At the r²SCAN level, Sr5P8 (C2/m, monoclinic) shows a ρ of 3.38 g/cm^3, a decomposition energy ΔEd (compound minus competing phases) of 2 meV atom⁻¹ and an atomisation energy per atom of 3.84 eV atom⁻¹. At the vdW-DF-cx level, K2MgGeTe4 (I-42m, tetragonal) shows a ρ of 4.42 g/cm^3 and a decomposition energy ΔEd (compound minus competing phases) of -14 meV atom⁻¹. At the r²SCAN level, GdCoGe2 (Cmcm, orthorhombic) shows a ρ of 8.67 g/cm^3, a decomposition energy ΔEd (compound minus competing phases) of 81 meV atom⁻¹, an atomisation energy per atom of 4.65 eV atom⁻¹ and a N(EF) of 0.36 per eV per atom. At the r²SCAN level, KSrBi2 (P4/mmm, tetragonal) shows a ρ of 5.88 g/cm^3, a decomposition energy ΔEd (compound minus competing phases) of 36 meV atom⁻¹, an atomisation energy per atom of 2.52 eV atom⁻¹ and a N(EF) of 0.30 per eV per atom. At the r²SCAN+rVV10 level, VAsO4 (Pbcn, orthorhombic) shows a ρ of 4.23 g/cm^3, a decomposition energy ΔEd (compound minus competing phases) of 132 meV atom⁻¹ and an atomisation energy per atom of 5.10 eV atom⁻¹. At the r²SCAN+U level, Ca8InCr7F40 (P-1, triclinic) shows a ρ of 3.22 g/cm^3 and a decomposition energy ΔEd (compound minus competing phases) of 13 meV atom⁻¹. According to r²SCAN, V2Al (Fmmm, orthorhombic) has a ρ of 5.14 g/cm^3, an atomisation energy per atom of 4.50 eV atom⁻¹ and a N(EF) of 0.72 per eV per atom. According to r²SCAN, Sr3Rh4Sn4 (I-43m, cubic) has a ρ of 7.15 g/cm^3, a decomposition energy ΔEd (compound minus competing phases) of -24 meV atom⁻¹, an atomisation energy per atom of 4.36 eV atom⁻¹ and a N(EF) of 0.45 per eV per atom. According to r²SCAN+rVV10, As16S17 (P2, monoclinic) has a ρ of 3.37 g/cm^3, a decomposition energy ΔEd (compound minus competing phases) of 26 meV atom⁻¹ and an atomisation energy per atom of 3.21 eV atom⁻¹. According to r²SCAN, Ba3Cu4Sb4 (C2/m, monoclinic) has a ρ of 6.50 g/cm^3, a decomposition energy ΔEd (compound minus competing phases) of 26 meV atom⁻¹, an atomisation energy per atom of 3.58 eV atom⁻¹ and a N(EF) of 0.16 per eV per atom. At the r²SCAN level, Sc2MgC (R-3m) (no spin) shows a ρ of 2.72 g/cm^3, an atomisation energy per atom of 4.79 eV atom⁻¹ and a N(EF) of 0.683 per eV per atom. According to r²SCAN+rVV10, Bi2Se2S (Pnma, orthorhombic) has a ρ of 7.45 g/cm^3, a decomposition energy ΔEd (compound minus competing phases) of 10 meV atom⁻¹ and an atomisation energy per atom of 3.13 eV atom⁻¹. At the r²SCAN+rVV10 level, RhPdPb4 (I422, tetragonal) shows a ρ of 12.82 g/cm^3, a decomposition energy ΔEd (compound minus competing phases) of 9 meV atom⁻¹, an atomisation energy per atom of 3.94 eV atom⁻¹ and a N(EF) of 0.51 per eV per atom. At the r²SCAN level, FeGaSn (I4mm) shows a ρ of 8.20 g/cm^3, a decomposition energy ΔEd (compound minus competing phases) of 341 meV atom⁻¹, an atomisation energy per atom of 3.31 eV atom⁻¹ and a N(EF) of 0.40 per eV per atom. According to r²SCAN, GdCo3B2 (P6/mmm, hexagonal) has a ρ of 9.06 g/cm^3, a decomposition energy ΔEd (compound minus competing phases) of 36 meV atom⁻¹, an atomisation energy per atom of 5.47 eV atom⁻¹ and a N(EF) of 0.34 per eV per atom. At the r²SCAN level, NiRhAs6 (C2/m, monoclinic) shows a ρ of 6.79 g/cm^3, a decomposition energy ΔEd (compound minus competing phases) of 31 meV atom⁻¹, an atomisation energy per atom of 3.74 eV atom⁻¹ and a N(EF) of 0.39 per eV per atom.